According to PBE+U, F7 Fe1 Li2 V1 in #44 has a highest spin moment of any atom of 3.780 μB.
At the HSE06@PBE level, MgZn5O6 in P3m1 shows a calculated E_gap of 2.8 eV.
At the DFT (PBE) level, As1 Ga1 In1 P1 in #160 (lattice parameters set to InGaPSb values) shows an elastic stiffness constant C44 of 27.42 GPa.
According to DFT-LDA, Se7 Te1 V3 W1 in #156 has a magnetic moment of 0.2 μ_B/atom.